Calculations on Pt2Ni2CuRu3 (Fmmm) ((001) plane strained biaxially by +2%, remaining dimensions unchanged) with PET-MAD-S 1.6 (machine-learned potential) (remark: without LO-TO splitting) yield a highest optical phonon frequency at Γ of 237 cm^-1.